Calculated properties

## tetragonal (P42/nmc) ZrO₂:Al,Cl with Al at a cation-site fraction of 3.12% and Cl at an anion-site fraction of 1.56%, zero stress, one Zr₃₁AlO₆₃Cl special quasirandom structure (SQS)
r²SCAN+rVV10 results
ECN of Cl: 3.4
average bond length l_av of Cl: 2.494 Å